Simulation summary

- PtNb2Se6 in C2/m, monoclinic, pressure: 2 GPa: r2SCAN+D3(BJ) density of states within about 0.2 eV of the Fermi level 0.175 states/eV per atom
- GeSi7C2 in Imm2, orthorhombic: DFT-PBEsol density of states within about 0.2 eV of the Fermi level 0.095 states/eV per atom
- Pb2P2O5 in Immm: DFT-PBEsol density of states within about 0.2 eV of the Fermi level 0.098 states/eV per atom
- Ti2Fe2Ir2SnAl in P-4m2, -1% uniaxial strain along [110]: hybrid DFT (HSE06) density of states within about 0.2 eV of the Fermi level 0.111 states/eV per atom, spin polarisation near the Fermi level 94.55 %, largest spin moment on one atom 1.080 μB, energy relative to the unstrained cell 1.255 meV/atom, uniaxial stress, positive in tension -2.913 GPa
- W: WC density of states within about 0.2 eV of the Fermi level 0.464 states/eV per atom, mean Fermi velocity 8.031 10⁵ m/s
- Pt4CuAl5 in P4/mmm: DFT (r2SCAN) density of states within about 0.2 eV of the Fermi level 0.268 states/eV per atom
- SrPt2Zn3 in P6/mmm, hexagonal: vdW-DF-C09 density of states within about 0.2 eV of the Fermi level 0.400 states/eV per atom
- CuPt3Au3In3 in P3m1: DFT-PBEsol density of states within about 0.2 eV of the Fermi level 0.362 states/eV per atom
- Mg2Sn2HgTe5 in P1, triclinic, constrained to the Cd2Sn2HgTe5 lattice: DFT-PBEsol density of states within about 0.2 eV of the Fermi level 0.257 states/eV per atom
- LaPd4Al3 in C2/m, +2% biaxial strain in the (0001) plane, other dimensions held: DFT-PBEsol (remark: doubtful: it relaxed to a cell whose proportions differ from the given one's by over 8%) density of states within about 0.2 eV of the Fermi level 0.512 states/eV per atom, energy relative to the unstrained cell 12.17 meV/atom, mean in-plane stress, positive in tension 5.467 GPa
- Ta5Hf3 in P4/mmm, tetragonal, constrained to the Ta5Nb3 lattice: DFT-PBEsol density of states within about 0.2 eV of the Fermi level 1.451 states/eV per atom
- TiReSe4 in P2/m, monoclinic, constrained to the TiMnSe4 lattice: MVS density of states within about 0.2 eV of the Fermi level 0.500 states/eV per atom